DFT results

| compound | space group | system | method | result |
|---|---|---|---|---|
| trigonal GeSi | P3m1, No. 156 | - | Tersoff (force field) | elastic tensor component C44 50.13 GPa |
| monoclinic CoGeNiSi | P2_1, No. 4 | -1% (100) biaxial strain | DFT-PBE | volume per atom 11.9 A^3/atom |